First-principles data

- trigonal YSiBO₅ [P3₁]: DFT (r2SCAN) specific isochoric heat capacity cv at T = 298 K 0.582 J/(g K)
- orthorhombic BaNaP₃O₉ [P2₁2₁2₁]: DFT (r2SCAN) specific isochoric heat capacity cv at T = 298 K 0.577 J/(g K)
- trigonal ZrU₂K₃O₉ [P3m1]: r²SCAN+U specific isochoric heat capacity cv at T = 298 K 0.386 J/(g K)
- BaSrS2 [P4/nmm]: r²SCAN+rVV10 specific isochoric heat capacity cv at T = 298 K 0.329 J/(g K)